LDA gives NbSe2Br2 (C2/m) (+1.2% biaxial strain in the (001) plane) (remark: doubtful) a hole mass (harmonic mean over directions) of 1.538 m_e.
LDA gives ordered W0.75Mo0.25S1.25Se0.75 (Pm) (at 2 GPa) a hole mass (harmonic mean over directions) of 0.730 m_e.